Computed values

[PBEsol] HfO₈PbZr₂ (I4̄2m, #121), external pressure of 2.5 GPa: static relative permittivity = 57.4
[PBEsol] F₂HNa (Pnnm, #58): static relative permittivity = 4.9
[PBEsol] LaAsO4 (I41/amd): static relative permittivity = 11.2
[r2SCAN] nadorite (ClO₂PbSb): static relative permittivity = 27.0
[PBEsol] AlGa₃N₆Sc₂ (Cmmm, #65) (remark: doubtful): static relative permittivity = 76.3
[PBEsol] BiIn₂S₆Sb (Pm, #6): static relative permittivity = 39.5
[PBEsol] bixbyite Ga₂O₃, external pressure of 1.5 GPa: static relative permittivity = 12.8; vs lab value: Ga2O3 (β, monoclinic, C2/m) at ambient pressure: static permittivity 10
[PBEsol] CaINSr (P6₃mc, #186): static relative permittivity = 15.2
[PBEsol] GeLiOsTa (F4̄3m, #216): static relative permittivity = 36.4
[r2SCAN] KNaLi2Be4Sb2P2 (Cm) (remark: doubtful): static relative permittivity = 13.2
[PBEsol] AlB₂GaP₄ (Amm2, #38) (remark: doubtful): static relative permittivity = 11.8
[PBEsol] NaLi2AcP2 (P-3m1), -3% biaxial strain in the (0001) plane (remark: doubtful): static relative permittivity = 25.1
[LDA] HfIrLiSn (F4̄3m, #216): static relative permittivity = 25.7
[r2SCAN] Al₄As₄SZn (R3m, #160), under biaxial strain of +2.4% in the (0001) plane: static relative permittivity = 10.7
[PBEsol] Cu2B2S3Se (C2), +2% biaxial strain in the (001) plane, other dimensions held: static relative permittivity = 10.3
[PBEsol] Cd₃MgS₃Se (P3m1, #156), under biaxial strain of +2.4% in the (0001) plane (remark: doubtful): static relative permittivity = 9.5
[PBEsol] O₃Sb₂ (Fdd2, #43): static relative permittivity = 6.0; vs lab value: O3Sb2 (phase not stated): static permittivity 12.8 (298 K, at 1.5-2 kHz)
[PBEsol] Cu2ScAlSe4 (I-42m) (remark: doubtful): static relative permittivity = 11.2
[PBEsol] Al₂InP₂Sb (Cm, #8) (remark: doubtful): static relative permittivity = 13.0
[r2SCAN] InLuO₆Zn₃ (R3m, #160): static relative permittivity = 15.0
[r2SCAN] CuRbS (I4/mmm, #139): static relative permittivity = 5.8
[r2SCAN] Ga₂O₄Sr (C2, #5): static relative permittivity = 12.5; vs lab value: Ga2O4Sr (phase not stated): static permittivity 9.2 (ceramic, at microwave frequency, sintered at 1275 C)
[PBEsol] NaAgLiRhH6 (P3m1): static relative permittivity = 8.0
[r2SCAN] tetragonal zircon BiO₄V, under biaxial strain of -0.8% in the (001) plane: static relative permittivity = 43.1; vs lab value: unstrained BiO4V (monoclinic scheelite): static permittivity 68 (ceramic, at microwave frequency)